compound & space group & case & theory & remark & result \\
\hline
RuNi2Cu2 & R-3m & (0001) surface, 10.2 Å film & LDA & - & near-Fermi-level density of states (DOS, window half-width ≈ 0.2 eV) 0.843 states/eV per atom \\
Ti2NbSb & - & (110) film, about 10 Å thick (on the ordered crystal's own axes) & PBEsol & - & near-Fermi-level density of states (DOS, window half-width ≈ 0.2 eV) 0.968 states/eV per atom \\
Rh$_{4}$YMgSb$_{2}$(11$\bar{2}$0) surface & R$\bar{3}$m & 11.1 Å film & HSE06 & - & near-Fermi-level density of states (DOS, window half-width ≈ 0.2 eV) 0.414 states/eV per atom \\
AgSnBi & I4mm & (100) surface, 8.4 Å film & r2SCAN & doubtful & near-Fermi-level density of states (DOS, window half-width ≈ 0.2 eV) 0.434 states/eV per atom \\
ZrSc$_{3}$(0001) surface & P6$_{3}$/mmc & 5.1 Å film & PBEsol & - & near-Fermi-level density of states (DOS, window half-width ≈ 0.2 eV) 1.827 states/eV per atom \\
Mg$_{3}$Si$_{2}$ & - & thin (100)-oriented layer, about 8 Å thick & PBEsol+D3(BJ) & - & near-Fermi-level density of states (DOS, window half-width ≈ 0.2 eV) 0.293 states/eV per atom \\
Ba2PdCuP2 & P-6m2 & (11-20) surface, 6.2 Å film & HSE06 & - & near-Fermi-level density of states (DOS, window half-width ≈ 0.2 eV) 0.185 states/eV per atom \\
BaAu2 & I41/amd & (110) surface, 6.3 Å film & EV93 & - & near-Fermi-level density of states (DOS, window half-width ≈ 0.2 eV) 0.212 states/eV per atom \\
MoIr2Al & P4/mmm & - & PBEsol & - & near-Fermi-level density of states (DOS, window half-width ≈ 0.2 eV) 0.302 states/eV per atom; mean carrier speed at the Fermi energy 6.809 10⁵ m/s; G$_{Hill}$ 169.1 GPa; E$_{VRH}$ 424.5 GPa; elastic stiffness c11 564.2 GPa; elastic stiffness c12 117.5 GPa \\
PdPt$_{2}$Co(110) surface & P4/mmm & 7.6 Å film & BEEF-vdW & - & near-Fermi-level density of states (DOS, window half-width ≈ 0.2 eV) 1.207 states/eV per atom; spin polarisation of the electronic states near the Fermi level -42.71 %; maximum spin magnetic moment on a single atom 2.079 Bohr magnetons \\
NbCs$_{2}$Cl$_{4}$I$_{2}$ & I4/mmm & - & PBEsol & - & near-Fermi-level density of states (DOS, window half-width ≈ 0.2 eV) 1.125 states/eV per atom; G$_{Hill}$ 6.24 GPa; E$_{VRH}$ 15.78 GPa; elastic stiffness c11 22.77 GPa; elastic stiffness c12 6.38 GPa; elastic stiffness c13 7.65 GPa \\
IrRu$_{2}$O$_{6}$ & - & thin (0001)-oriented layer, about 8 Å thick ({111} on the underlying cubic axes), with Se for the outermost O & PBEsol & - & near-Fermi-level density of states (DOS, window half-width ≈ 0.2 eV) 0.605 states/eV per atom; spin polarisation of the electronic states near the Fermi level -39.56 %; maximum spin magnetic moment on a single atom 1.026 Bohr magnetons \\
Ir$_{3}$ZrMg$_{2}$(010) surface & Cmmm & 13.4 Å film & r2SCAN+SOC & - & near-Fermi-level density of states (DOS, window half-width ≈ 0.2 eV) 0.495 states/eV per atom \\
Ga$_{4}$Ni$_{2}$Ca$_{3}$(010) surface & C2/m & 6.4 Å film & HSE06 & - & near-Fermi-level density of states (DOS, window half-width ≈ 0.2 eV) 0.493 states/eV per atom \\
Zn$_{2}$AuTi(110) surface & F$\bar{4}$3m & 8.8 Å film & r2SCAN+SOC & - & near-Fermi-level density of states (DOS, window half-width ≈ 0.2 eV) 0.546 states/eV per atom \\
AlZnCuPd(110) surface & F$\bar{4}$3m & 8.4 Å film & HSE06 & - & near-Fermi-level density of states (DOS, window half-width ≈ 0.2 eV) 0.280 states/eV per atom \\
CeKSe$_{4}$(100) surface & P4/nbm & 9.4 Å film & PBEsol & doubtful & near-Fermi-level density of states (DOS, window half-width ≈ 0.2 eV) 1.397 states/eV per atom \\
Mg3PdIn & - & (001) film, about 9 Å thick (on the ordered crystal's own axes), with Tl for the outermost In & PBEsol & doubtful & near-Fermi-level density of states (DOS, window half-width ≈ 0.2 eV) 0.539 states/eV per atom \\
CaSr$_{5}$(101) surface & P4/mmm & 13.2 Å film & HSE06 & - & near-Fermi-level density of states (DOS, window half-width ≈ 0.2 eV) 0.975 states/eV per atom \\
Zn$_{3}$NiY(010) surface & P2$_{1}$/m & 8.0 Å film & HSE06 & - & near-Fermi-level density of states (DOS, window half-width ≈ 0.2 eV) 0.411 states/eV per atom \\
Pd5NiGeSi2 & Amm2 & - & HSE06 & - & near-Fermi-level density of states (DOS, window half-width ≈ 0.2 eV) 0.166 states/eV per atom \\
In$_{2}$NiCa & Cmcm & - & PBEsol & - & near-Fermi-level density of states (DOS, window half-width ≈ 0.2 eV) 0.456 states/eV per atom \\
LaRh2P2 & P4/nmm & (100) surface, 12.5 Å film & PBEsol & - & near-Fermi-level density of states (DOS, window half-width ≈ 0.2 eV) 0.418 states/eV per atom \\
Sn$_{4}$Au$_{2}$Pd(010) surface & C2/m & 8.3 Å film & PBEsol & - & near-Fermi-level density of states (DOS, window half-width ≈ 0.2 eV) 0.486 states/eV per atom \\
RuNbGe(11$\bar{2}$0) surface & P$\bar{6}$m2 & 10.6 Å film & r2SCAN+D3(BJ)+SOC & - & near-Fermi-level density of states (DOS, window half-width ≈ 0.2 eV) 0.721 states/eV per atom \\
Sn2HgBi2 & P-1 & - & r2SCAN & - & near-Fermi-level density of states (DOS, window half-width ≈ 0.2 eV) 0.445 states/eV per atom \\
WV$_{8}$(101) surface & I4/mmm & 8.5 Å film & HSE06 & - & near-Fermi-level density of states (DOS, window half-width ≈ 0.2 eV) 0.924 states/eV per atom \\
Bi$_{2}$TbLi$_{3}$ & P$\bar{3}$m1 & - & HSE06 & - & near-Fermi-level density of states (DOS, window half-width ≈ 0.2 eV) 0.029 states/eV per atom; spin polarisation of the electronic states near the Fermi level 92.04 %; maximum spin magnetic moment on a single atom 6.070 Bohr magnetons \\
PdMgSrSi$_{2}$(100) surface & I$\bar{4}$m2 & 8.5 Å film & PBEsol & doubtful & near-Fermi-level density of states (DOS, window half-width ≈ 0.2 eV) 0.452 states/eV per atom \\
Zn$_{2}$AgHf$_{2}$(101) surface & P4/mbm & 10.2 Å film & r2SCAN & - & near-Fermi-level density of states (DOS, window half-width ≈ 0.2 eV) 0.730 states/eV per atom \\
AuPdPt$_{2}$Mg$_{4}$(10$\bar{1}$0) surface & R$\bar{3}$m & 3.9 Å film & HSE06 & doubtful & near-Fermi-level density of states (DOS, window half-width ≈ 0.2 eV) 0.265 states/eV per atom \\
Al$_{3}$Pt$_{4}$Sc & R$\bar{3}$m & - & PBEsol & - & near-Fermi-level density of states (DOS, window half-width ≈ 0.2 eV) 0.327 states/eV per atom; G$_{Hill}$ 57.24 GPa; E$_{VRH}$ 152.8 GPa; elastic stiffness c11 292.7 GPa; elastic stiffness c12 144.8 GPa; elastic stiffness c13 126.8 GPa \\